Mn6Fe2Co (space group P21/m, No. 11) was studied in r²SCAN, where its volume equals 13.0 Å³/atom.
Within r²SCAN+U, MgNi2O4 (space group I41/a, No. 88) is found to have a quadrupole coupling size (Ni) of 18.1 MHz, a highest NQR line (Ni) of 9.13 MHz, a field gradient Vzz (O) of -6.01 ×10²¹ V/m², a field gradient's asymmetry (O) of 0.73, a quadrupole coupling size (O) of 3.72 MHz and a highest NQR line (O) of 1.03 MHz.
LaAg2In3 (space group Immm, No. 71) was studied in r²SCAN, where its formation energy equals -0.34 eV/atom.
MgCu2Au (space group Pmmn) was studied in r²SCAN, where its colour CIELAB (L*) equals 90, its colour CIELAB (a*) equals -1, its colour CIELAB (b*) equals 12 and its colour CIELAB (C*) equals 12.
Within r²SCAN, Zr5RhZn4 (space group P4/mmm, No. 123) is found to have a states at the Fermi level per eV per atom of its element (Zr 4d) of 0.59, a states at the Fermi level per eV per atom of its element (Rh 4d) of 0.49 and a states at the Fermi level per eV per atom of its element (Zn 3d) of 0.008.
Within r²SCAN, Y4CuO7 (space group C2/m, No. 12) is found to have an elastic constant (C46) of -40.3 GPa.
Cu2PuO2(PO4)2 (space group C2/m, No. 12) was studied in r²SCAN, where its formation energy equals -2.09 eV/atom.
Within r²SCAN, IrPt4Zn5 (space group P4/mmm, No. 123) is found to have a width of hyperbolic range of 0.00 eV and a mean interband ε2 from 800 to 2500 nm of 26.